Q: What does r²SCAN on HSE06 geometries give for an Al interstitial (Al_i) in α-aluminum oxide (charge -2, spin 1/2, about C3 symmetry, nucleus: Al with 3 O at 1.89 Å, part of the defect and with the most spin) (remark: the state is in doubt; the isotropic part lacks core polarization)?
A: The a_iso(²⁷Al) is 445 MHz and the ²⁷Al anisotropic hyperfine constant b (A∥ = a + 2b) is 48.7 MHz.